Calculated properties

When AuW3 (Fm-3m) is calculated with EAM (force field) (remark: doubtful: the cell and its end members may not have kept one structure), the energy of mixing from W and Au in the Im-3m structure is 472.2 meV/atom.

We ran r2SCAN meta-GGA on Au3W (Fm-3m) (remark: doubtful: the cell and its end members may not have kept one structure) and found that its energy of mixing from W and Au in the Im-3m structure is 579.7 meV/atom.